r2SCAN gives cubic SrTiO₃ a STH level depth of 0.88 eV and an EST(h⁺) of 0.154 eV. r2SCAN+U predicts that MgFeSiO₄ olivine has a largest atom-resolved magnetic moment of 3.49 μ_B and an energy of the lowest non-ferromagnetic order relative to the ferromagnetic state of -7 meV per magnetic atom. r2SCAN predicts that AgSnF6 [P-1] has a largest atom-resolved magnetic moment of 0.62 μ_B, a saturation magnetic polarisation Js of 0.00 T and an energy of the lowest non-ferromagnetic order relative to the ferromagnetic state of -2 meV per magnetic atom. r2SCAN+rVV10 gives Y₉In₃N₂ [P3̄m1, no. 164] (remark: the magnetic order is undecided) a net magnetic moment μ of 0.13 Bohr magnetons per atom. the study of adsorption in BEEF-vdW (on RPBE's structures) predicts that the (111) surface of Li3Pd [Fm-3m] has a BEEF-vdW error estimate for E_ads(H) of 0.08 eV, a BEEF-vdW error estimate for E_ads(S) of 0.26 eV and a BEEF-vdW ensemble uncertainty in the adsorption energy difference between H and S of 0.23 eV. r2SCAN+rVV10 predicts that AgInGeSe₄ [I4̄, no. 82] has a crystal density of 5.57 g/cm^3, a ΔE vs. competing phases of -17 meV per atom and a cohesive energy of the solid of 3.38 eV atom⁻¹. HSE06 gives HgGa4As4S [R3m] a formation enthalpy of -0.43 eV atom⁻¹. r2SCAN gives Sr₂Sb₂O₇ weberite an average volume per atom of 13.7 Å³ per atom. r2SCAN+rVV10 predicts that CsAg₂InS₃ [P2₁/c, no. 14] has a crystal density of 5.55 g/cm^3, a ΔE vs. competing phases of 19 meV per atom and a cohesive energy of the solid of 3.43 eV atom⁻¹. r2SCAN+rVV10 predicts that MgCdZn₂S₄ [I4̄2m, no. 121] has a vertical energy gap from the conduction band edge to the next band up of 1.22 eV, a minimum energy spacing between the highest and second-highest valence bands near the band edge of 0.00 eV, a hole effective mass in the lightest direction of 0.96 m_e, a largest principal effective mass of holes of 1.03 m_e, a depth of the highest opposite-spin valence state below the valence band maximum of 0.00 eV and a splitting between the top two valence bands at the VBM of 0.00 eV. HSE06 predicts that Sr3Ga2O6 [I4/mmm] has a calculated minimum direct energy gap of 3.59 eV, a calculated E_gap with SO coupling of 2.86 eV, a crystal density of 5.54 g/cm^3 and a ΔE vs. competing phases of 40 meV per atom. r2SCAN gives Sr₃HoRhO₆ [R3̄c, no. 167] a formation enthalpy of -2.84 eV atom⁻¹.